DFT results

bare Cu(111), reaction [C5H9O2]* + HfCp(NMe2)3 → NMe2* + [C5H9O2]Hf(C5H5)(NMe2)2* (HfCp(NMe2)3 = (cyclopentadienyl)tris(dimethylamido)hafnium) at a full inhibitor layer of pivalic acid (bound by tBuCOOH → C5H9O2* + ½ H2; 3.4 per nm²), 1.48 nm² cell / r²SCAN+rVV10 (remark: a surface atom is drawn up, over an unknown barrier; an unconfirmed saddle) / Bader net atomic charge of the reacting Cu at the saddle point: 0.40 e / Bader net atomic charge of the reacting O at the saddle point: -1.29 e / Bader net atomic charge of the reacting Hf at the saddle point: 2.44 e / Bader net atomic charge of the reacting N at the saddle point: -1.22 e